Computed values

Y4GeS3 (R-3m), temperature: 300 by Boltzmann equation in r²SCAN => mean relative phonon linewidth at 300 K (BTE, r2SCAN) 0.78 %, r2SCAN BTE coherent share of κ_lat at 300 K 1.12 %